Ruddlesden-Popper Sr₂ZrO₄, +1% uniaxial strain along [110]
functional: DFT (PBE)
calculated minimum direct energy gap: 3.330 eV

AuCo₂Sn (space group P-6m2, no. 187), no spin
functional: DFT (PBEsol)
remark: doubtful
electronic DOS in a window of about ±0.4 eV centered on the Fermi energy: 1.550 states/eV per atom

Cu2ZnSiS4 (space group Pmn21)
functional: WC
calculated minimum direct energy gap: 1.345 eV
experiment: smallest direct gap 3.39 eV (wurtz-stannite, single crystal, E perpendicular to c, extrapolated to 0 K, piezoreflectance)

Co₇Si₄ (space group P-6m2, no. 187), no spin
functional: DFT (PBE)
E − E(FM start): 5.63 meV per Co atom

WHfS2Te2 (space group P-6m2)
functional: rev-vdW-DF2
heat of formation: -0.64 eV/atom

Cr₂In (space group I4/mmm, no. 139), +3.6% shear strain between [100] and [001]
functional: SCAN
calculated E_g: 0.00 eV

antifluorite Li₂Te, +2.25% uniaxial strain along [001], other dimensions held
functional: PET-MAD-S 1.6 (machine-learned potential)
lowest optical phonon frequency at Γ (imaginary shown as negative): 236.6 cm^-1

MgZr₂N₃Br (space group P4/mmm, no. 123)
functional: DFT (PBEsol)
heat of formation: -1.44 eV/atom

LaLuO₃ (space group P-3m1, no. 164)
functional: DFT (PBE)
effective mass of electrons: 1.61 m₀

Ga₂AlNAs₂ (space group P3m1, no. 156), +1.5% biaxial strain in the (0001) plane
functional: DFT (PBE)
unit-cell parameter a: 3.861 Å
lattice constant c: 9.230 Å
ρ_calc: 4.601 g/cm3
average nearest-neighbor distance: 2.219 Å
minimum first-shell distance around As: 2.415 Å
maximum first-shell As–neighbour separation r_max: 2.474 Å

ReSeTe (space group P-3m1, no. 164)
functional: r2SCAN meta-GGA
remark: doubtful: it includes the strain energy of another functional's geometry
heat of formation: 0.08 eV/atom

HfTiMoN₃ (space group P3m1, no. 156)
functional: DFT (PBEsol)
average volume per atom: 10.2 A^3/atom